Calculated properties

r²SCAN+rVV10 run on Cu3Be2B3Te8 in P-4 finished: E_form = -0.02 eV per atom
r2SCAN run on Ba₈Hf₃Ta₄O₂₄ (barium hafnium tantalum oxide) in I4/mmm finished: E_form = -3.42 eV per atom
HSE06 run on B1 Ca3 O32 V12 in P1 finished: E_form = -2.60 eV per atom
r²SCAN+rVV10 run on Cs5Pd7Sc5Te19 in P3m1 finished: E_form = -0.93 eV per atom
r²SCAN+rVV10 run on HgBe3Te4 in Pmn21 finished: E_form = -0.36 eV per atom
r2SCAN run on K₂Ti₅N₇ (potassium titanium nitride) in R3̄m finished: E_form = -1.48 eV per atom
r²SCAN+U+rVV10 run on Cl8 Co12 Hg2 O41 Si16 in Cm finished: E_form = -2.29 eV per atom
r2SCAN run on intermetallic V₃Ni₉Cu₂Zn₂ in P2₁/m finished: E_form = -0.17 eV per atom
r2SCAN run on Y₂AlGe (yttrium aluminum germanide) in P2₁/m finished: E_form = -0.79 eV per atom
r²SCAN+U run on Mg₂VO₃ (magnesium vanadium oxide) in Immm finished: E_form = -2.74 eV per atom
HSE06 run on Ga₈Ti₇WO₂₈ (gallium titanium tungsten oxide) in P1 finished: E_form = -2.44 eV per atom
PBE0 run on Ba2Ca(BO3)2 in C2/m finished: E_form = -2.97 eV per atom